HfTaSe4 (No. 10) (scheme: MBD-FI, parts: layers) was studied in HSE06 without dispersion (on r2SCAN+rVV10's structures), where its HSE06 exfoliation energy without dispersion correction equals -1.5 meV/Å². Within HSE06 without dispersion (on r2SCAN+rVV10's structures), TeSe2 (P-3m1) (scheme: MBD, parts: layers) is found to have a HSE06 exfoliation energy without dispersion correction of 1.2 meV/Å². CdF2·2H2O (No. 119) (scheme: MBD-FI, parts: layers) was studied in HSE06 without dispersion (on r2SCAN+D4's structures), where its HSE06 exfoliation energy without dispersion correction equals 74.7 meV/Å². Within HSE06 without dispersion (on r2SCAN+U+rVV10's structures), HgCo3Si4O11Cl2 (No. 8) (scheme: MBD-FI, parts: layers) is found to have a HSE06 exfoliation energy without dispersion correction of -3.5 meV/Å². Within HSE06 without dispersion (on r2SCAN+D4's structures), SbAsO4 (P21/m) (scheme: MBD-FI, parts: layers) is found to have a HSE06 exfoliation energy without dispersion correction of 4.8 meV/Å². NiGa2Se4 (No. 164) (scheme: MBD-FI, parts: layers) was studied in HSE06 without dispersion (on r2SCAN+rVV10's structures), where its HSE06 exfoliation energy without dispersion correction equals -1.6 meV/Å². Li3Zr2Ir4Te12 (No. 10) (scheme: MBD-FI, parts: layers) was studied in HSE06 without dispersion (on r2SCAN+D4's structures), where its HSE06 exfoliation energy without dispersion correction equals 11.3 meV/Å². Within HSE06 without dispersion (on r2SCAN+rVV10's structures), Tl2NbSe2 (R3m) (scheme: MBD-FI, parts: layers) is found to have a HSE06 exfoliation energy without dispersion correction of -0.7 meV/Å². AlV2O6F·2H2O (No. 12) (scheme: MBD-FI, parts: layers) was studied in HSE06 without dispersion (on r2SCAN+rVV10's structures), where its HSE06 exfoliation energy without dispersion correction equals 31.9 meV/Å². Within HSE06 without dispersion (on r2SCAN+rVV10's structures), TaHS2 (No. 160) (scheme: MBD-FI, parts: layers) is found to have a HSE06 exfoliation energy without dispersion correction of -3.0 meV/Å². Within HSE06 without dispersion (on r2SCAN+D4's structures), AlMo3Si2(NH)2(OH)N6 (No. 8) (scheme: MBD-FI, parts: layers) is found to have a HSE06 exfoliation energy without dispersion correction of 67.5 meV/Å². Within HSE06 without dispersion (on r2SCAN+D4's structures), Ge2Si5H2 (Cm) (scheme: MBD-FI, parts: layers) is found to have a HSE06 exfoliation energy without dispersion correction of -1.0 meV/Å². LiVO2(OH)2 (No. 1) (scheme: MBD-FI, parts: layers) was studied in HSE06 without dispersion (on r2SCAN+rVV10's structures), where its HSE06 exfoliation energy without dispersion correction equals 23.0 meV/Å². PdPt2RhSe4I2F2 (P1) (scheme: MBD-FI, parts: layers) was studied in the tool for HSE06 with many-body dispersion, where its HSE06 exfoliation energy without dispersion correction equals -2.6 meV/Å². bismuth disulfide (BiS2) (No. 12) (scheme: MBD-FI, parts: layers) was studied in HSE06 without dispersion (on r2SCAN+rVV10's structures), where its HSE06 exfoliation energy without dispersion correction equals 14.9 meV/Å². Li2VO3(OH) (No. 4) (scheme: MBD-FI, parts: layers) was studied in HSE06 without dispersion (on r2SCAN+rVV10's structures), where its HSE06 exfoliation energy without dispersion correction equals 21.9 meV/Å². Within HSE06 without dispersion (on r2SCAN+rVV10's structures), InCrNbO7 (P-3) (scheme: MBD-FI, parts: layers) is found to have a HSE06 exfoliation energy without dispersion correction of -2.9 meV/Å². Within the tool for HSE06 with many-body dispersion, Tl2CaSe2 (No. 166) (scheme: MBD-FI, parts: layers) is found to have a HSE06 exfoliation energy without dispersion correction of 2.4 meV/Å². NaSbO2(OH)2 (C2/m) (scheme: MBD-FI, parts: layers) was studied in HSE06 without dispersion (on r2SCAN+rVV10's structures), where its HSE06 exfoliation energy without dispersion correction equals 30.2 meV/Å². Zr2TeI2 (No. 190) (scheme: MBD-FI, parts: layers) was studied in the tool for HSE06 with many-body dispersion, where its HSE06 exfoliation energy without dispersion correction equals -2.1 meV/Å². Within HSE06 without dispersion (on r2SCAN+rVV10's structures), PdVTe2 (Pmna) (scheme: MBD-FI, parts: layers) is found to have a HSE06 exfoliation energy without dispersion correction of 0.6 meV/Å².